When sulfur on the oxygen site (S_O) in K2NbO6Ru [Fm-3m] (1 in 24) is calculated with r2SCAN+SOC, the density of states within about 0.4 eV of the Fermi level is 0.470 states/eV per atom.
When Co substituting for Cu in NiCu2Sn4 [R-3m] (1 in 8) is calculated with HSE06, the density of states within about 0.4 eV of the Fermi level is 0.327 states/eV per atom.